## LuFeC$_2$ in No. 38
PBEsol results
magnetic moment per atom: 0.23 Bohr magnetons per atom

## AgCu3O4 in Pmmm, (201) surface
r²SCAN results
work function: 5.39 eV

## Li$_3$CuMo$_2$O$_8$ in No. 146
r2SCAN+U results
magnetic moment per atom: 0.00 Bohr magnetons per atom

## GdIn$_7$Se$_{20}$ in No. 4, (10$\bar{1}$) slab
r2SCAN+rVV10 results
specific surface energy: 0.18 J m⁻²

## Na7Ba8AgTe8F8 in P-42m
r2SCAN+rVV10 results
E$_{form}$: -2.49 eV/atom

## In$_{18}$RuMoReO$_{36}$ in No. 143
r²SCAN results
elastic shear modulus: 67 GPa
modulus of elasticity: 177 GPa

## NaNb$_9$W$_4$S$_2$ in No. 123
r²SCAN results
cell volume per atom: 17.2 A^3/atom

## Pd$_6$Ge$_2$Bi in No. 190, (11$\bar{2}$2) slab
r²SCAN results
r²SCAN adsorption energy E$_{ads}$ of molecularly adsorbed H$_2$: -0.33 eV

## Cu$_{15}$RhB$_{16}$Se$_{16}$S$_{16}$ in No. 1
r2SCANh results
E$_{form}$: -0.33 eV/atom

## ZrWMo in Imma, (011) surface
PBEsol results
specific surface energy: 3.10 J m⁻²

## Ag$_9$Zr$_3$O$_{16}$ in No. 81
r²SCAN results
E$_{form}$: -1.19 eV/atom

## PtPb in P63/mmc, (10-10) surface
r²SCAN results
E$_{ads}$(H) from r2SCAN: -0.48 eV

## CuMg$_{31}$Ti$_7$NbN$_{32}$ in No. 1
r2SCANh results
computed electronic band gap E$_g$ with SOC included: 2.04 eV

## CsIr$_2$As$_2$ in No. 139
r2SCAN+rVV10 results
computed energy gap: 0.00 eV

## Li$_{13}$Zn$_{11}$N$_{12}$ in No. 156
r²SCAN results
cell volume per atom: 9.5 A^3/atom

## Cu$_2$SiSe$_3$ in No. 14
HSE06 results
computed minimum direct band gap: 1.97 eV
computed electronic band gap E$_g$ with SOC included: 1.92 eV